Simulation summary

compound, symmetry, theory, DOS within ~0.2 eV of E_F [states/eV per atom], spin polarization around the Fermi energy [%], largest atomic spin magnetic moment [μB]
MnNiBi2, P-3m1, DFT (r2SCAN), 0.517, -29.47, 4.023